First-principles data

- Mo in Im-3m, (111) surface, 3.6 Å film: BLYP vacuum work function 3.33 eV [observed: work function = 4.55 eV (bcc, single crystal, (111) face)]